Simulation summary

substitutional S on the Cu site at the coincidence-site interface of Al-terminated θ-CuAl2(001) and O-terminated α-quartz SiO2(0001) (solute substitution for Cu at a distance of 1.5 Å from the interface plane, one solute per 1.08 nm², 3:5 surface-cell coincidence, 15° rotation, strain on SiO2 3.5% and -0.4%) was studied in r2SCAN (remark: not checked against measurements; an idealized interface, with no sites tried inside the SiO2; the partner has distorted), where its segregation energy from its most stable form, off the lattice sites beside an empty Cu site, in bulk CuAl2 (negative if bound) equals -0.76 eV.